Calculated properties

Task: estimate the MS-PBEl result for W₃Ir₅ (Amm2).
Answer: formation energy -0.3 eV/atom

Task: estimate the GLLB-SC result for CaMg₂AsBi (P3m1).
Answer: calculated band gap 1.6 eV

Task: estimate the rVV10 result for MoTeS₄ (P2/m) ((100)-plane biaxial strain: +2%) (remark: doubtful: it relaxed to a cell whose proportions differ from the given one's by over 8%).
Answer: magnetic moment 0.1 μB/atom

Q: What does r2SCAN give for W₃Ir (Pm3̄n) (remark: doubtful)?
A: The lowest optical phonon at the zone centre (negative if imaginary) is 86.61 cm⁻¹.

Q: What does SG4 give for CdSc₂Ag (P4/mmm)?
A: The calculated band gap is 0.0 eV.

Q: What does BEEF-vdW give for Cu₂CdTiSTe₃ (Cm)?
A: The volume is 28 Å³/atom.

Q: What does PBEsol give for ScInAl₂N₄ (R3̄m) (at 5 gigapascals)?
A: The lowest optical phonon at the zone centre (negative if imaginary) is 121.1 cm⁻¹ and the lattice thermal conductivity across the c axis at 300 K is 17.10 W/(m K).

Q: What does PBEsol give for YTiSe (P4/nmm)?
A: The bulk modulus is 84 GPa.

Q: What does r2SCAN give for rubidium chloride (RbCl) (P6₃/mmc)?
A: The bulk modulus is 16 GPa.
Measurements on RbCl (Fm-3m) find a bulk modulus of 15.6 GPa (ultrasonic).

Q: What does PET-OMat-S (machine-learned potential) give for GaAl₆P₇ (R3m)?
A: The elastic constant C44 is 42.42 GPa, the Poisson's ratio (Hill average) is 0.254, the Vickers hardness (empirical estimate) is 7.200 GPa, the longitudinal speed of sound in a polycrystal is 7.535 km/s, the transverse speed of sound in a polycrystal is 4.327 km/s and the elastic Debye temperature is 519.6 K.

Task: estimate the HSE06+BSE result for KHF2 (R-3m).
Answer: binding energy of the lowest direct exciton 2.547 eV, energy of the lowest bright exciton 6.636 eV and refractive index at 589 nm with excitons 1.373
Experimentally, KHF2 (I4/mcm) has a refractive index of 1.354 (single crystal, at 589 nm, in the basal plane).

Q: What does PBEsol give for FrFeF₆ (R3̄m) (at the lattice parameters of FrRuF₆) (remark: without LO-TO splitting)?
A: The highest zone-center phonon is 663 cm-1.

Q: What does PET-OMAD-S (machine-learned potential) give for RbK₃O₂ (P4̄m2)?
A: The volume is 22 Å³/atom.

Task: estimate the HISS result for V₂CPb (P6₃/mmc) (remark: without LO-TO splitting).
Answer: highest zone-center phonon 693 cm-1

Q: What does r2SCAN give for Al₄NP₃ (Cm)?
A: The volume is 18 Å³/atom.

Q: What does r²SCAN+rVV10 give for W₄SeS₃Te₄ (Pm)?
A: The hole mass (harmonic mean over directions) is 0.760 m_e, the highest zone-centre vibration of the computed cell is 397.4 cm⁻¹ and the energy of mixing from WSTe and WSeTe in the R3m structure is -0.656 meV/atom.